DFT results

Within DFT (PBEsol), tetragonal Rh5CuAl4 (P4/mmm, tetragonal) is found to have an elastic modulus C33 of 327.2 GPa, an elastic modulus C44 of 120.7 GPa, a ν (Hill average) of 0.283, a polycrystalline longitudinal sound velocity of 6.376 km/s, a polycrystalline shear wave velocity of 3.506 km/s and a Debye characteristic temperature from elastic data of 494.8 K.